1. ordered Cs₀.₅K₀.₅HF₂ (space group #97): r2SCAN (remark: doubtful: it includes the strain energy of another functional's geometry) enthalpy of mixing ΔH_mix from the I4/mcm end members KHF₂ and CsHF₂ 31.41 meV per atom